Calculated properties

* the gas-phase ligand exchange RhCl(CO)2 + AlH(CH3)2 → RhH(CO)2 + Al(CH3)2Cl: ωB97M-V//ωB97X-D3(BJ) (remark: not checked against measurements) H(TS) − ΣH(isolated starting reactants) at 298 K for step 2 of 2 on the singlet path -198.0 kJ/mol
* gas-phase silylation reaction Rh(CH₂CHCH₂)(CO)₂ + SiH₄ → Rh(SiH₃)(CO)₂ + CH₃CHCH₂: ωB97M-V//ωB97X-D3(BJ) (remark: not checked against measurements) H(TS) − ΣH(isolated starting reactants) at 298 K for step 2 of 2 on the singlet path 47.6 kJ/mol
* gas-phase reaction IrF₆ + HI → IrF₅I + HF: ωB97M-V//ωB97X-D3(BJ) (remark: this method missed its lab check on activation energies; strong spin-orbit coupling is left out) transition-state enthalpy at 298 K (relative to the separated reactants, quartet path, step 2 of 2) -24.0 kJ/mol
* gas-phase ligand exchange between TiBr₄ and Al(CH₃)₃ to form Ti(CH₃)Br₃ and Al(CH₃)₂Br: r2SCAN-D4//ωB97X-D3(BJ) (remark: not checked against measurements) H(TS) − ΣH(isolated starting reactants) at 298 K for step 1 of 2 on the singlet path -8.8 kJ/mol
* gas-phase ligand exchange Co(acac)2 + BH3 → CoH(acac) + BH2OC(CH3)(CHC(CH3)(O)), acac: acetylacetonate: PBE0-D3(BJ)//ωB97X-D3(BJ) (remark: not checked against measurements) transition-state enthalpy at 298 K (relative to the separated reactants, quartet path, step 2 of 2) 6.2 kJ/mol
* gas-phase reaction Ru(C2H5)Cp(CO)2 + cyclo[CH2SiH2CH2SiH2] → Ru(CH2SiH2CH2SiH2CH2CH3)Cp(CO)2, second reactant: a molecular model of a carbosilane ring of two Si; surface modeled: a low-k organosilicate: ωB97M-V//ωB97X-D3(BJ) (remark: not checked against measurements; part of the path wasn't followed, so the barrier may be higher) H(TS) − ΣH(isolated starting reactants) at 298 K for step 1 of 2 on the singlet path 223.4 kJ/mol
* gas-phase ligand exchange between Rh(CH₂CHCH₂)₃ and BCl₃ to form Rh(CH₂CHCH₂)₂Cl and BCl₂CH₂CHCH₂: PW6B95-D3(BJ)//ωB97X-D3(BJ) (remark: not checked against measurements) H(TS) − ΣH(isolated starting reactants) at 298 K for step 1 of 2 on the singlet path -11.4 kJ/mol
* gas-phase silylation Ir(MeCp)(cod) + SiH4 → Ir(SiH3)(cod) + MeCpH, MeCpH: 1-methylcyclopentadiene, cod: 1,5-cyclooctadiene: PW6B95-D3(BJ)//ωB97X-D3(BJ) (remark: not checked against measurements) H(TS) − ΣH(isolated starting reactants) at 298 K for step 2 of 2 on the singlet path 122.4 kJ/mol
* gas-phase ligand exchange SiH2Cl2 + Al(N(CH3)2)3 → SiHCl2N(CH3)2 + AlH(N(CH3)2)2: ωB97M-V//ωB97X-D3(BJ) (remark: not checked against measurements; a lower saddle may exist) H(TS) − ΣH(isolated starting reactants) at 298 K for step 2 of 2 on the singlet path -14.0 kJ/mol
* gas-phase reaction HfCp2Cl2 + HOSiH2OSiH2OH → Hf(OSiH2OSiH2OH)CpCl2 + CpH, path: direct proton transfer from the second OH; second reactant: a molecular model of a pair of neighbouring silanols; surface modeled: silica: r2SCAN-D4//ωB97X-D3(BJ) (remark: not checked against measurements; part of the path wasn't followed, so the barrier may be higher; a far lower saddle may exist) H(TS) − ΣH(isolated starting reactants) at 298 K for step 1 of 2 on the singlet path 12.0 kJ/mol
* the gas-phase protolysis TaI5 + N2H4 → Ta(NH2NH)I4 + HI: r2SCAN-D4//ωB97X-D3(BJ) (remark: the same calculation in ωB97M-V missed its lab check on activation energies) H(TS) − ΣH(isolated starting reactants) at 298 K for step 1 of 2 on the singlet path -48.5 kJ/mol
* gas-phase ligand exchange Rh(hfac)(CO)2 + AlH3 → RhH(CO)2 + AlH2(hfac), hfac: hexafluoroacetylacetonate: ωB97M-V//ωB97X-D3(BJ) (remark: not checked against measurements) H(TS) − ΣH(isolated starting reactants) at 298 K for step 2 of 2 on the singlet path -120.0 kJ/mol
* gas-phase silylation reaction Ir(CH₂CHCH₂)(CO)₃ + SiH₄ → Ir(SiH₃)(CO)₃ + CH₃CHCH₂: ωB97M-V//ωB97X-D3(BJ) (remark: not checked against measurements; part of the path wasn't followed, so the barrier may be higher; one step's saddle wasn't found in DFT) H(TS) − ΣH(isolated starting reactants) at 298 K for step 2 of 2 on the singlet path 55.1 kJ/mol
* gas-phase oxidative addition Rh(EtCp) + SiH2Cl2 → Rh(SiH2Cl)(EtCp)Cl: ωB97M-V//ωB97X-D3(BJ) (remark: this method missed its lab check on activation energies) H(TS) − ΣH(isolated starting reactants) at 298 K for step 2 of 2 on the singlet path -121.1 kJ/mol
* abstraction reaction MoO₂I₂ + H → MoO₂I + HI in the gas phase: CCSD(T)//ωB97X-D3(BJ) (remark: the same calculation in ωB97M-V missed its lab check on activation energies; the saddle lies below the separated products; part of the path wasn't followed, so the barrier may be higher; a far lower saddle may exist; its basis overbinds saddles with such heavy atoms, so the barrier is probably too low) transition-state enthalpy at 298 K (relative to the separated reactants, doublet path) -62.1 kJ/mol
* gas-phase reaction HfCpCl3 + SiH3OSiOSiH3 → Hf(SiCl(OSiH3)2)CpCl2, second reactant: a molecular model of a twofold Si, which is a silylene; surface modeled: silica: ωB97M-V//ωB97X-D3(BJ) (remark: not checked against measurements; another of the model's groups binds in the highest saddle, which may lie too low) H(TS) − ΣH(isolated starting reactants) at 298 K for step 2 of 2 on the singlet path -48.1 kJ/mol
* gas-phase ligand exchange between MoF₆ and AlH(CH₃)₂ to form MoHF₅ and Al(CH₃)₂F: CCSD(T)//ωB97X-D3(BJ) (remark: not checked against measurements; its basis overbinds saddles with such heavy atoms, so the barrier is probably too low) H(TS) − ΣH(isolated starting reactants) at 298 K for step 2 of 2 on the singlet path -122.1 kJ/mol
* gas-phase silylation reaction IrCl(CO)₃ + SiH₄ → Ir(SiH₃)(CO)₃ + HCl: ωB97M-V//ωB97X-D3(BJ) (remark: not checked against measurements) H(TS) − ΣH(isolated starting reactants) at 298 K for step 2 of 2 on the singlet path 64.4 kJ/mol
* the gas-phase ligand exchange SiCl4 + AlH(CH3)2 → SiHCl3 + Al(CH3)2Cl: CCSD(T)//ωB97X-D3(BJ) (remark: not checked against measurements) H(TS) − ΣH(isolated starting reactants) at 298 K for step 2 of 2 on the singlet path -0.9 kJ/mol
* homogeneous gas-phase conversion of Ir(acac)(CO)₂ and BCl₃ into IrCl(CO)₂ and BCl₂OC(CH₃)(CHC(CH₃)(O)) by exchange of ligands, acac: acetylacetonate: r2SCAN-D4//ωB97X-D3(BJ) (remark: not checked against measurements) H(TS) − ΣH(isolated starting reactants) at 298 K for step 2 of 2 on the singlet path -7.5 kJ/mol
* the gas-phase reaction HfCpCl3 + HOSiH2OSiH2OH → Hf(OSiH2OSiH2OH)Cl3 + CpH, path: direct proton transfer from the second OH; second reactant: a molecular model of a pair of neighbouring silanols; surface modeled: silica: PBE0-D3(BJ)//ωB97X-D3(BJ) (remark: not checked against measurements) H(TS) − ΣH(isolated starting reactants) at 298 K for step 1 of 2 on the singlet path 16.2 kJ/mol
* gas-phase oxidative addition CoCp(CO) + H2 → CoH2Cp(CO): r2SCAN-D4//ωB97X-D3(BJ) (remark: the same calculation in ωB97M-V missed its lab check on activation energies) H(TS) − ΣH(isolated starting reactants) at 298 K for step 2 of 2 on the singlet path -61.5 kJ/mol
* gas-phase reaction Al(CH3CH(CH3)O)(CH3)2 + SiH(OSiH3)3 → Al(Si(OSiH3)3)(CH3)2 + CH3CH(CH3)OH, second reactant: a molecular model of a hydride; surface modeled: silica: PW6B95-D3(BJ)//ωB97X-D3(BJ) (remark: not checked against measurements; another of the model's groups binds in the highest saddle, which may lie too low) H(TS) − ΣH(isolated starting reactants) at 298 K for step 1 of 2 on the singlet path 66.9 kJ/mol
* the gas-phase ligand exchange MoF6 + Al(CH3)2Cl → MoClF5 + Al(CH3)2F: PW6B95-D3(BJ)//ωB97X-D3(BJ) (remark: not checked against measurements) H(TS) − ΣH(isolated starting reactants) at 298 K for step 2 of 2 on the singlet path 5.0 kJ/mol
* gas-phase ligand exchange between MoOCl₄ and Al(CH₃)₃ to form MoO(CH₃)Cl₃ and Al(CH₃)₂Cl: ωB97M-V//ωB97X-D3(BJ) (remark: not checked against measurements) H(TS) − ΣH(isolated starting reactants) at 298 K for step 1 of 2 on the singlet path -41.6 kJ/mol
* gas-phase ligand exchange between MoO₂Br₂ and BCl₃ to form MoO₂BrCl and BBrCl₂: r2SCAN-D4//ωB97X-D3(BJ) (remark: not checked against measurements) H(TS) − ΣH(isolated starting reactants) at 298 K for step 1 of 2 on the singlet path 40.9 kJ/mol
* gas-phase ligand exchange between NbF₅ and Al(CH₃)₃ to form Nb(CH₃)F₄ and Al(CH₃)₂F: r2SCAN-D4//ωB97X-D3(BJ) (remark: not checked against measurements) H(TS) − ΣH(isolated starting reactants) at 298 K for step 2 of 2 on the singlet path -76.5 kJ/mol
* gas-phase silylation IrCp(CO)2 + SiH4 → Ir(SiH3)(CO)2 + CpH: r2SCAN-D4//ωB97X-D3(BJ) (remark: not checked against measurements; a lower saddle may exist) H(TS) − ΣH(isolated starting reactants) at 298 K for step 1 of 2 on the singlet path 107.5 kJ/mol
* the gas-phase ligand exchange MoH2Cp2 + AlCl3 → MoH2CpCl + AlCpCl2: r2SCAN-D4//ωB97X-D3(BJ) (remark: not checked against measurements) H(TS) − ΣH(isolated starting reactants) at 298 K for step 1 of 2 on the singlet path 33.1 kJ/mol
* the gas-phase oxidative addition Rh(C2H4)Cp + H2 → RhH2(C2H4)Cp: PBE0-D3(BJ)//ωB97X-D3(BJ) (remark: the same calculation in ωB97M-V missed its lab check on activation energies) H(TS) − ΣH(isolated starting reactants) at 298 K for step 2 of 2 on the singlet path -68.9 kJ/mol
* gas-phase reaction TiBr₄ + N₂H₄ → Ti(NH₂NH)Br₃ + HBr: ωB97M-V//ωB97X-D3(BJ) (remark: this method missed its lab check on activation energies; one step's saddle wasn't found in DFT) H(TS) − ΣH(isolated starting reactants) at 298 K for step 2 of 2 on the singlet path -11.4 kJ/mol
* the gas-phase ligand exchange Rh(C2H4)2(acac) + Al(CH3)3 → Rh(C2H4)2(CH3) + Al(acac)(CH3)2, acac: acetylacetonate: r2SCAN-D4//ωB97X-D3(BJ) (remark: not checked against measurements; one step's saddle wasn't found in DFT; a far lower saddle may exist) H(TS) − ΣH(isolated starting reactants) at 298 K for step 2 of 2 on the singlet path -73.4 kJ/mol